With HSE06, we obtain for an N vacancy with 2 H atoms added near the interface between SiO$_2$ and the polar faces of GaN (1.3 Å into the GaN from its (0001) gallium-face interface with SiO$_2$ (interface 1)) (remark: one site in one model; the passivant doesn't stay bonded at the defect; the defect moves or rebonds away from this site; its depth differs with its charge) a net spin magnetic moment in charge state +3 of 0.00 μB.
Calculations on an In atom (bonded to 5 O and 1 H; to 5 O without the defect; 1.89 Å from the defect) at interstitial H (charge -1; as H on metal; nearest metals Zn at 1.6 Å, In at 1.9 Å, Zn at 2.4 Å, Zn at 2.5 Å and Ga at 2.9 Å) in amorphous In-Ga-Zn oxide (In:Ga:Zn = 2:1:3) with r2SCAN (remark: not checked against measurements; a learned potential made the glass; usually not the lowest form at this charge; without the cell's charged background, about 0.2 eV higher per unit of positive charge; with the core hole its sign may differ) yield an initial-state In 1s core-level shift (CLS) from the mean In binding energy in the defect-free film of -0.06 eV and an In 1s binding energy shift in the initial-state approximation, relative to the same atom without the defect of -0.23 eV.
Calculations on gaseous YCl2(NHtBu) (name: (tert-butylamido)dichloroyttrium) with G0W0@ωB97X-D3(BJ)//ωB97X-D3(BJ) (remark: not checked against measurements) yield a binding energy of occupied level 7 counted down from the HOMO, degenerate levels counted once of 12.2 eV, a binding energy of occupied level 8 counted down from the HOMO, degenerate levels counted once of 12.5 eV, a binding energy of occupied level 9 counted down from the HOMO, degenerate levels counted once of 13.5 eV, a binding energy of occupied level 10 counted down from the HOMO, degenerate levels counted once of 13.5 eV, a binding energy of occupied level 11 counted down from the HOMO, degenerate levels counted once of 14.1 eV and a binding energy of occupied level 12 counted down from the HOMO, degenerate levels counted once of 14.4 eV.
Calculations on Re in P63/mmc (in shear on (0001) along [1-100], other stresses relaxed) with PBEsol (remark: the same calculation in r2SCAN missed its lab check; in r2SCAN the structure is unstable, or nearly so, even before it's strained; earlier instabilities weren't tested) yield an ideal shear strength τ$_{max}$ (first peak of true stress vs. strain) of 11.7 GPa.
Calculations on chlorine at an interstitial site in hafnium nitride in Fm$\bar{3}$m (lowest-energy site, kick-out configuration with Cl on the N site, Cl coordinated by 4 N and 6 Hf, host N displaced from lattice sites, Cl from HCl releasing H$_2$) with r2SCAN (remark: not checked against measurements; the small cell strains the interstitial, raising its energy) yield a solution energy without ZPE correction of 8.32 eV and a dissolution energy including zero-point vibrational energy of 8.34 eV.
Calculations on Ba-doped, O-deficient tetragonal HfO$_2$ (P42/nmc) with Ba on 6.25% of cation sites and compensating vacancies on 3.12% of O sites (in-plane cell vectors of the polar phase's (111) plane scaled by 0% biaxial strain, own orientation of lowest energy, one special quasi-random Hf$_{30}$Ba$_2$O$_{62}$ cell) with r2SCAN+rVV10 (remark: the tetragonal cell is distorted, and is tetragonal only on average) yield a crystal volume per cation-sublattice site of 33.92 Å3 and a mean of the two in-plane normal stresses (positive in tension) of 0.8 GPa.
Calculations on a B atom (in BCl2; bonded to 2 Cl, and to Si of the surface) of the adsorbed product of the step Si-H* + BCl3 → Si-BCl2* + HCl on (100)-oriented Si$_{0.5}$Ge$_{0.5}$ in the 2×1 dimer reconstruction with one chemisorbed H at every dimer atom (coverage 0.82 × 10¹⁴ cm⁻²) with r2SCAN ΔSCF on r2SCAN+rVV10 geometries (remark: not checked against measurements; one random arrangement of the alloy; the product may have lower forms; less sure, as electrons probably drifted into a level that the hole pulls down) yield a shift in B 1s core ionisation energy relative to boron attached to 3 Cl in BCl$_3$ gas of -4.36 eV and a B 1s BE shift due to final-state effects, referenced to B with 3 bonded Cl neighbors in BCl$_3$ vapor of -2.94 eV.
Calculations on a C atom (in CH3; bonded to 3 H, and to C of the surface) of reacted InMe3 (split into CH3In (on C and Si), CH3 (on Si) and CH3 (on C)) on bare 4H-SiC(11-20) (coverage 0.93 per nm²) with HSE06 ΔSCF on r2SCAN+rVV10 geometries (remark: not checked against measurements; other products may be lower) yield a C 1s BE shift relative to C coordinated to 3 H and one In in trimethylindium (TMI) vapor of 0.57 eV.
With r2SCAN with HSE06 band edges, we obtain for cobalt at an interstitial site in orthorhombic PZO (remark: a lower state may be missing; such peaks were too low in GaN) a photoluminescence peak energy for radiative recombination of a valence-band hole with the defect in charge state +1 of 0.96 eV.
With PBEsol ΔSCF on r2SCAN+rVV10 geometries, we obtain for a Sn atom (in C3H9Sn; bonded to 3 C, and to O of the surface) of the adsorbed product of the step O-H* + SnMe4 → O-SnMe3* + CH4 on hydroxylated wurtzite ZnO(0001) with a bridging OH density of 5.6 × 10¹⁴ cm⁻² (coverage 0.92 × 10¹⁴ cm⁻²) (remark: its lab check passed, but had no case like this; the slab has an unscreened polarization field; the slab's own field lowers the top's lines by roughly 0.2 eV against the substrate's; its calibration, in a metal, may not carry over; the product may have lower forms) a binding energy E$_b$ of the tin 3d5/2 level with respect to the vacuum level of the surface without adsorbates (calibrated to one measured line) of 489.72 eV.
With TASK, we obtain for an As vacancy near the interface of Al$_2$O$_3$ on cation-terminated In$_{0.5}$Ga$_{0.5}$As(001) (distance into In$_{0.5}$Ga$_{0.5}$As from interface 1 of 7.9 Å, interface 1 being the upper (001) face of In$_{0.5}$Ga$_{0.5}$As with cation termination, against Al$_2$O$_3$, neighbours 2 Ga + 2 In) (remark: one site in one model; a metastable level in HSE06; the same calculation in HSE06 missed its lab check) an E$_t$ − E$_v$ (+1/0), In$_{0.5}$Ga$_{0.5}$As of 0.62 eV.
With rev-vdW-DF2, we obtain for the reaction Al(EtCp)(CH3)2* → Al(EtCp)(CH3)* + CH3* on Al-terminated NiAl(100) (remark: this method puts whole depositions too far uphill; an adsorbate's ring lies on the surface, and has nearly left its metal) an energy change of the surface reaction, each species adsorbed on its own of -0.26 eV.
With PBE0-D3(BJ)/SMD//B3LYP-D4 with 12 explicit outer waters, we obtain for the ligand-exchange equilibrium [Pt(OH)$_4$(H$_2$O)$_2$] + C$_2$H$_4$O$_2$ ⇌ [Pt(C$_2$H$_3$O$_2$)(OH)$_3$(H$_2$O)$_2$] + H$_2$O in water (ligand, in any protonation state: acetate) (remark: not checked against measurements, and ωB97M-V/SMD's mean absolute error on binding constants is 2.5 log units) a logarithm of the equilibrium constant (log_10 K) at 25 °C of 5.6.
With r2SCAN, we obtain for IrAl(110)/SiO$_2$(0001) coincidence interface (α-quartz, O-terminated), Ir on Al site (antisite occupying an Al site 0.8 Å from the interface plane, one per 1.27 nm², surface cells matched 10:6, rotated by 0°, SiO$_2$ strained 1.4% and -0.6%) (remark: not checked against measurements; an idealized interface, with no sites tried inside the SiO2; the partner has distorted; the host has moments that may be an artifact) a solute binding energy relative to a substitutional site in bulk IrAl, negative if bound of -0.57 eV.
With optB88-vdW//rev-vdW-DF2, we obtain for ZrF$_4$(g) + 4 SiCl$_4$(g) + 8 H$_2$(g) → ZrSi$_2$(s) + 2 SiF$_2$(g) + 16 HCl(g) (remark: this method missed its lab check, putting depositions too far uphill) a ΔE$_{rxn}$ (electronic) of 15.22 eV, a reaction free energy at 200 °C with each gas at 1 bar of 11.14 eV, a reaction free energy at 300 °C with each gas at 1 bar of 10.30 eV and a reaction free energy at 400 °C with each gas at 1 bar of 9.47 eV.
Calculations on an O atom (neighbours Ga at 1.82 Å (which has 4 O), Ga at 1.87 Å (5 O), In at 2.19 Å (5 O); 2.65 Å from the defect) at interstitial H (charge -1; as H on metal; nearest metals In at 1.8 Å, Ga at 2.9 Å, Ga at 3.0 Å, Ga at 3.2 Å and Ga at 3.3 Å) in a-InGaO (In:Ga = 1:1) with r2SCAN ΔSCF (remark: not checked against measurements; a learned potential made the glass; usually not the lowest form at this charge; without the cell's charged background, about 0.2 eV higher per unit of positive charge) yield an O 1s core-level binding energy shift relative to the O average in the defect-free film of -0.60 eV.